ZnEt2 adsorbed on Mo(110), with half a layer of O in threefold hollows (2×1), adsorbed without dissociation, 0.89/nm²
functional: rev-vdW-DF2
remark: at best metastable, as a reacted form is lower in r2SCAN+rVV10
shortest adsorbate–surface Zn–Mo distance: 2.73 angstrom